[LAK] Sn3Hf5 (P63/mcm, no. 193), r2SCAN-relaxed structure: mean Fermi velocity = 3.91 ×10⁵ m/s
[r2SCAN] NiSi2P3 (Imm2, no. 44), r2SCAN-optimized geometry with lattice parameters a < c < b: mean Fermi velocity = 4.88 ×10⁵ m/s
[PBEsol] Ir4LaB4 (P42/n, no. 86), r2SCAN-relaxed structure: mean Fermi velocity = 3.42 ×10⁵ m/s
[LAK] eta2-AlCu, relaxed using the r2SCAN functional, b the shortest axis and a the longest: mean Fermi velocity = 11.6 ×10⁵ m/s